- Si0.09375Ge0.90625–Si heterointerface grown on Si0.25Ge0.75(110): HSE06+SOC conduction-band offset (Si minus Si0.09375Ge0.90625) -0.460 eV, valence-band offset (Si0.09375Ge0.90625 minus Si) 0.598 eV, calculated energy gap of Si0.09375Ge0.90625 0.771 eV, calculated energy gap of Si 0.909 eV
- single-layer MoTe2/ZrSiSe interface: r²SCAN+rVV10 work of separation without relaxation 0.301 J/m², interface distance d 3.581 Å, contact work function 4.880 eV, sheet-induced vacuum level shift -0.026 eV